DFT-r2SCAN gives KSc$_{2}$Ta$_{3}$N$_{6}$ (space group P$\bar{6}$m2) a mean atomic volume of 11.7 Å^3/atom.

r²SCAN+U gives chromium(III) tetraphosphate (Cr$_{2}$P$_{4}$O$_{13}$) (space group P2$_{1}$/c) (remark: the magnetic order is undecided) a total magnetic moment per atom of 0.16 μB/atom.

r²SCAN+U gives Ba$_{4}$Mn$_{3}$Th(PO$_{4}$)$_{8}$ (space group C2/m) an E$_{f}$ of -2.76 eV per atom.

DFT-HSE06 gives Cd$_{2}$Sb$_{4}$SiBr$_{8}$ (space group P3m1) a calculated E$_{g}$ (direct) of 1.42 eV.